Task: estimate the LAK on r²SCAN geometries result for InAlP2 in the P-4m2 structure with 12.5% Zn occupancy of the In sublattice (1.4×10²¹ cm⁻³) (ordered alloy, periodically repeated neutral dopants, lattice constants fixed at the undoped r2SCAN values, no SOC) (remark: not checked against measurements).
Answer: penetration of the Fermi level into the valence band of the impurity-free host with as many holes in a uniform negative background 0.279 eV